DFT results

an optimally tuned hybrid run on cubic pyrochlore terbium pyrogermanate (remark: 4f levels left out) finished: calculated E_gap = 5.8 eV
the study of adsorption in HSE06 (starting from r2SCAN's structures) run on iridium germanide IrGe [Pnma, No. 62], (011) surface plane finished: H adsorption energy (HSE06) = -0.62 eV, adsorption energy E_ads of CO calculated with the HSE06 hybrid functional = -1.58 eV, ΔE_ads(H) − ΔE_ads(CO) (HSE06) = 0.96 eV
r2SCAN run on Ni-Zn-Al compound Ni5Zn3Al2 [C2/m, No. 12] (remark: the magnetic order is undecided) finished: largest atomic magnetic moment = 0.16 μB, net magnetization = 0.07 T, modulus of the electron spin polarization P(EF) = 2 %, E(lowest non-FM order) − E(FM) = 1 meV per magnetic atom
r2SCAN run on Sc-Pd-Cu compound Sc3PdCu [P4/nmm, No. 129], (111) surface plane finished: surface energy γ = 1.4 J/m²
r2SCAN+U run on CuReO4 (copper(I) perrhenate) [Fd-3m, No. 227] finished: enthalpy of formation = -1.5 eV per atom
r2SCAN run on Pb3BiRhIr3O14 [R-3m] finished: magnetic moment per atom = 0.0 μB/atom
r2SCAN run on scandium silicide Sc2Si3 [Cmcm, No. 63] finished: V/N = 17 Å3/atom
r2SCAN run on sodium ruthenium oxide NaRuO3 [R-3, No. 148] finished: V/N = 12 Å3/atom
r2SCAN+rVV10 run on rubidium gallium aluminum fluoride RbGa2AlF8 [Cmme, No. 67] finished: bulk elastic modulus = 51 GPa
r2SCAN+rVV10 run on LaS2SbSr2 [P-3m1, No. 164] finished: enthalpy of formation = -1.9 eV per atom
r2SCAN+rVV10 run on AsTe2 [C2/m, No. 12] finished: modulus of rigidity (G) = 14 GPa, E = 36 GPa
r2SCAN run on rubidium barium copper oxide Rb2BaCu4O8 [C2/m, No. 12] finished: weighted surface energy γ̄ (Wulff shape) = 0.31 J/m², dominant facet family's share of the equilibrium crystal shape (ECS) area = 39 %, flatness of the equilibrium crystal shape = 1.62, E_form (5 nm NP) = -1.185 eV per atom
evGW0 run on As4S2Se [Pnma, No. 62] finished: calculated E_gap = 3.2 eV
PBEsol run on VPtB3 [Cmcm] finished: V/N = 9 Å3/atom
r2SCAN run on lead ruthenium oxide Pb3Ru3O10 [P23, No. 195] finished: enthalpy of formation = -1.2 eV per atom
r2SCAN+rVV10, against HSE06's band edges run on PtSnSbS4Cl3 [P-1], Ca on Sb's site finished: position of the defect's donor level below E_CBM = 1.95 eV, acceptor ionization energy ΔEA from the valence band edge = 0.23 eV, depth of the defect's deepest level from the nearer band edge = 0.23 eV
r2SCAN+rVV10 run on barium silver tin sulfide BaAg2SnS4 [I222, No. 23], (001) surface plane finished: surface energy γ = 0.5 J/m²
the study of a defect in HSE06 (with r2SCAN's lattice and size correction) run on ThTi2O6 [P-31m], O vacancy finished: donor ionisation energy EC − ED calculated with HSE06 = 0.85 eV, deepest defect transition level measured from the nearer of the VBM and CBM (HSE06) = 0.85 eV
the study of doping limits (r2SCAN, against HSE06's band edges) run on Sr2Al2O5 [Ima2] finished: n-type dopability limit below the conduction-band minimum (CBM) = 0.84 eV
HSE06, as a correction to r2SCAN+rVV10 run on cesium thallium molybdenum oxide CsTl3Mo2O8 [P-3m1, No. 164], (0001) surface plane, against: GaAs (remark: the crystal distorts in a learned potential) finished: HSE06 ionisation potential (IP) = 6.02 eV, EA (HSE06) = 1.95 eV
DD-RSH-CAM with spin-orbit coupling run on calcium tantalum oxide Ca5Ta4O15 [P321, No. 150] finished: calculated E_gap = 6.4 eV
r2SCAN+rVV10 run on CsCu2NbSe2S2 [Cc] finished: crystal density = 4.61 g/cc, decomposition energy ΔEd (compound minus competing phases) = 1 meV/atom, atomization energy per atom = 4.37 eV per atom
r2SCAN run on sodium bismuth niobium oxide Na2BiNbO6 [P2_1/c, No. 14] finished: magnetic moment per atom = 0.0 μB/atom
r2SCAN run on Ti-Cu-Au compound Ti4CuAu3 [Pmma, No. 51] finished: V/N = 16 Å3/atom